DFT results

HSE06 gives the Al_Sn–Ta_Sn pair in rutile stannic oxide (charge +1, spin 1/2, about Cs symmetry, nucleus: Sn with 6 O at 2.07 to 2.08 Å, 4.6 Å from the atom with the most spin) (remark: the isotropic part lacks core polarization) an isotropic ¹¹⁹Sn hyperfine coupling constant A_iso of 16.5 MHz and a ¹¹⁹Sn dipolar hyperfine coupling T (A∥ = a_iso + 2T) of 0.40 MHz.